Computed values

HSE06 gives V on Cd's site in HgCdTeSe (R3m) an E(0/+) - E_VBM of 0.25 eV and a donor ionization energy (0/+) of 0.15 eV.
DD-RSH-CAM gives O vacancy in Zn2TiO4 (P4322) (site 8d at 0.02 0.26 0.25) (remark: further charges may be stable) an E(0/2+) - E_VBM of 3.87 eV and an E_CBM - E(0/2+) of 1.75 eV.
HSE06 predicts that a Hg interstitial (Hg_i) in cinnabar-type HgSe (remark: further charges may be stable) has an E(+/2+) - E_VBM of 1.36 eV, an E_CBM - E(+/2+) of 0.06 eV, an E(0/+) - E_VBM of 1.41 eV and a donor ionization energy (0/+) of 0.01 eV.
HSE06 gives Li-site Zn (ZnLi) in Li2PdO2 (Immm) (remark: further charges may be stable) an E(0/+) - E_VBM of 2.36 eV and a donor ionization energy (0/+) of 0.84 eV.
PBE0 predicts that Al on Ge's site next to Al on Ge's site in alpha-quartz GeO2 (P3121) has an E(2-/-) - E_VBM of 3.48 eV.
r²SCAN+rVV10 with HSE06 band edges gives Nb-site vanadium in sulvanite-type Cu3NbTe4 an acceptor ionization energy (-/0) of 1.32 eV and an E_CBM - E(-/0) of 0.20 eV.
HSE06 gives Ca on Na's site in Na14Mg2Te9 (P-3) (site 6g at 0.02 0.35 0.09) an E(0/+) - E_VBM of 2.95 eV and a donor ionization energy (0/+) of 0.08 eV.
HSE06 predicts that a defect pair of Al-site Ge and Al-site Si (GeAl–SiAl) in sapphire (Al2O3) has an E(0/2+) - E_VBM of 5.11 eV, an E_CBM - E(0/2+) of 3.00 eV, an E(2-/0) - E_VBM of 6.65 eV and an E_CBM - E(2-/0) of 1.45 eV.
r2SCAN gives a defect pair of C-site B and C-site S (BC–SC) in 4H-SiC an E(0/+) - E_VBM of 2.45 eV and an acceptor ionization energy (-/0) of 2.64 eV.
r²SCAN with HSE06 band edges predicts that Cu-site Yb (YbCu) in CuAlSeS (I212121) (remark: further charges may be stable) has an E(-/+) - E_VBM of 2.32 eV and an E_CBM - E(-/+) of 0.30 eV.
HSE06 gives P on Si's site in CaSi2O5 (P-1) (site 2i at 0.37 0.3 0.93) an E(-/+) - E_VBM of 5.31 eV and an E_CBM - E(-/+) of 1.63 eV.
HSE06 gives Te-site F (FTe) in Ag2SnTeSe2 (Cmc21) an E(-/+) - E_VBM of 0.34 eV and an E_CBM - E(-/+) of 0.40 eV.
HSE06 gives As-site Ge (GeAs) in skutterudite CoAs3 an acceptor ionization energy (-/0) of 0.00 eV and an E_CBM - E(-/0) of 0.61 eV.
r²SCAN with HSE06 band edges gives Se-site N (NSe) in CdZn3Se4 (P-43m) an acceptor ionization energy (-/0) of 0.11 eV and an E_CBM - E(-/0) of 1.99 eV.
HSE06 gives the O vacancy (VO) in Zr5Ti7O24 (Pc) (site 2a at 0.06 0.34 0.33) (remark: further charges may be stable) an E(+/2+) - E_VBM of 3.71 eV, an E_CBM - E(+/2+) of 1.12 eV, an E(0/+) - E_VBM of 3.84 eV and a donor ionization energy (0/+) of 0.99 eV.
DD-RSH-CAM predicts that a Se-on-Ga antisite defect (SeGa) in BaGa2Se4 (Cccm) has an E(2-/-) - E_VBM of 2.69 eV, an E_CBM - E(2-/-) of 0.75 eV, an E(3-/2-) - E_VBM of 2.96 eV and an E_CBM - E(3-/2-) of 0.49 eV.